Simulation summary

1. BaCoCu2 (R-3m): PET-OMat-S (machine-learned potential) lowest optical phonon at the zone centre (negative if imaginary) 40.65 cm⁻¹
2. TlPbCl3 (Pnma), on the lattice of TlPbBr3: r²SCAN0 (remark: doubtful: a control may not isolate what it is meant to, or may not be quite as described) calculated smallest direct gap 5.068 eV
3. Pt2 Se3 Ta1 Te3 (P3m1), in the unit cell of VPt$_{2}$Se$_{3}$Te$_{3}$: HSE06+D3(BJ) calculated band gap 0.00 eV
4. Ni-Pd-Cu-Sn compound NiPd$_{2}$CuSn$_{4}$ (C2/m): r2SCAN meta-GGA shortest distance from Pd to its first shell of neighbours 2.617 Å, longest distance from Pd to its first shell of neighbours 2.747 Å
5. Hf2TaGe6 (C222): r2SCAN meta-GGA density of states within about 0.2 eV of the Fermi level 0.270 states/eV per atom
6. AmNTe (P4/nmm): r²SCAN+D3(BJ) (remark: doubtful; without LO-TO splitting) highest zone-center phonon frequency 488 cm⁻¹
7. Ni-Pt-Bi compound NiPtBi$_{3}$ (P2$_{1}$/m), at 6 GPa: r2SCAN meta-GGA lattice constant a 7.492 Å, lattice constant b 3.921 Å, lattice constant c 7.507 Å, density 13.37 g/cm³, mean distance to the nearest neighbour 2.684 Å, shortest distance from Pt to its first shell of neighbours 2.761 Å
8. Ni-Cu-Al compound Ni$_{2}$CuAl$_{5}$ (P2): DFT (PBEsol) formation energy -0.28 eV per atom
9. Y-Cu-Al compound Y$_{5}$Cu$_{4}$Al (P4/mmm): r²SCAN+SOC density of states within about 0.2 eV of the Fermi level 0.584 states/eV per atom
10. RbKSc2S4 (P-6m2): DFT-LDA formation energy -1.91 eV per atom
11. TiFeLa2Se6 (Fm-3m): DFT (PBEsol) volume 22.3 Å³ per atom
12. La-Pt-Hg compound La$_{2}$Pt$_{3}$Hg$_{3}$ (Amm2), (001)-plane biaxial strain: -0.8%: PET-OMAD-S (machine-learned potential) volume 22.0 Å³ per atom
13. W-Pd compound WPd$_{12}$ (Im$\bar{3}$): PET-OMat-S (machine-learned potential) (remark: without LO-TO splitting) highest zone-center phonon frequency 217 cm⁻¹
14. Mg6ZnAl (P4/mmm): r2SCAN meta-GGA density of states within about 0.2 eV of the Fermi level 0.364 states/eV per atom
15. Np1 O5 S1, freestanding sheet, ε$_{biax}$ = +1.2% in plane: HISS largest spin moment on one atom 0.792 μB
16. Cu-Ni-Sn compound Cu$_{2}$Ni$_{3}$Sn$_{2}$ (C2/m), (001)-plane biaxial strain: -0.75%: r2SCAN meta-GGA volume 15.6 Å³ per atom
17. Pu-Pt compound PuPt (Pm$\bar{3}$m): MACE-MPA-0 (machine-learned potential) formation energy -0.84 eV per atom
18. Mg-Ni-Cd compound Mg$_{2}$NiCd (Fm$\bar{3}$m): DFT (PBEsol) bulk modulus 73 GPa
19. Cr-Fe-Ni compound CrFe$_{2}$Ni$_{5}$ (I4/mmm), (001)-plane biaxial strain: -3%: r2SCAN meta-GGA (remark: doubtful: it relaxed to a cell whose proportions differ from the given one's by over 8%) net magnetic moment 1.53 μB per atom
20. In4GaBN6 (P3): SevenNet-l3i5+D3(BJ) (machine-learned potential) volume 13.0 Å³ per atom
21. Cu2SiSe3 (Cc): rVV10 (remark: doubtful: it includes the strain energy of another functional's geometry) formation energy -0.23 eV per atom
22. Fe-Mn compound Fe$_{2}$Mn (P$\bar{3}$m1): DFT-LDA lowest optical phonon at the zone centre (negative if imaginary) 161.0 cm⁻¹
23. C20H10N2 (P-1), at 1.5 GPa: HSE06+D3(BJ) (remark: doubtful: the cell isn't fully relaxed) calculated smallest direct gap 1.377 eV, hole mass (harmonic mean over directions) 2.363 m_e
24. vanadium silicide VSi (P2$_{1}$3): r²SCAN+SOC formation energy -0.45 eV per atom